DFT results

Compound	Space group	System	Functional	Height above the unrelaxed step edge [Å]	Offset from the unrelaxed step edge towards the lower terrace [Å]	Shortest B-Ru distance [Å]
Ru	P63/mmc	adsorbed atomic B on the (0001) surface, unreconstructed, with the B step (close-packed, with a triangular microfacet), on the vicinal (01-19) surface with terraces 10.5 Å wide on average, between A and B steps in turn, one B per 8.1 Å of step, with B at the step, bonded to 1 Ru of the step's edge, 1 Ru of the terrace and 2 Ru of the step's foot	PBEsol	-0.65	1.77	2.01